Computed values

| Compound | Space group | Case | Functional | Remark | Result |
|---|---|---|---|---|---|
| IScTe | Pmmn, no. 59 | two-dimensional crystal, layer count 1 | HSE06+D3 | - | theoretical E_g^dir 1.601 eV; hole conductivity effective mass (directional harmonic mean) 0.258 m_e |
| AgAl₃Cu₃ | R3m, no. 160 | tin replacing aluminum (Sn_Al) (next to 3 Ag and 9 Al), x_Sn = 16.7% | GGA-PBEsol | - | electronic DOS in a window of about ±0.4 eV centered on the Fermi energy 0.322 states/eV per atom |
| GeWZr | Pnma, no. 62 | (100) face, 14.0 Å thick | HSEsol+SOC | - | theoretical bandgap energy 0.00 eV |
| Ge₂Pd₂Y | I4/mmm, no. 139 | (100) face, 4.2 Å thick | GGA-PBEsol | - | surface energy σ 1.36 J m-2 |
| ordered W₀.₈Mo₀.₂C | P6̄m2, no. 187 | tantalum replacing tungsten (Ta_W) (site 1 of 2), 1-in-16 replacement | r²SCAN | - | electronic DOS in a window of about ±0.4 eV centered on the Fermi energy 0.191 states/eV per atom |
| In₄Pt₃ | R3̄m, no. 166 | - | HSE12s | - | electronic DOS in a window of about ±0.4 eV centered on the Fermi energy 0.359 states/eV per atom |
| O₄SiSr₂ | Fddd, no. 70 | - | MACE-MPA-0 (machine-learned potential) | - | B_0 84 GPa |
| O₄ScTa | P2/m, no. 10 | two-dimensional crystal, layer count 1 | LDA | - | CBM depth below vacuum 4.76 eV |
| CuGa₃In | P2₁/m, no. 11 | (010) face, 7.8 Å thick | r²SCAN | - | workfunction 4.34 eV |
| Ba₂CaSr₆ | C2/m, no. 12 | (100) face, 12.6 Å thick | HSEsol | - | workfunction 2.47 eV |
| PSb | R3m, no. 160 | two-dimensional crystal, layer count 1 | HISS | doubtful | ionization potential 5.95 eV |
| PtRhTiZn | I4̄m2, no. 119 | (100) face, 8.0 Å thick | HISS | - | workfunction 4.55 eV |
| Br₄Cl₂PdTl₂ | I4/mmm, no. 139 | - | PET-MAD-S 1.6 (machine-learned potential) | - | B_0 18 GPa |
| Al₂As₂In₃P₃ | Imm2, no. 44 | (100) face, 6.1 Å thick | HSE | - | mean nearest-neighbor separation 2.469 Å; distance between the top and bottom atomic planes of the slab 4.810 Å; smallest interatomic separation 2.354 Å |
| CoCuLuP₂ | I4̄m2, no. 119 | - | LDA | - | electronic DOS in a window of about ±0.2 eV centered on the Fermi energy 0.307 states/eV per atom |
| Sn4GeSi7 | P1 | Ga substituting for Sn (site 2 of 4), 1 in 12 | r²SCAN | - | electronic DOS in a window of about ±0.4 eV centered on the Fermi energy 0.061 states/eV per atom |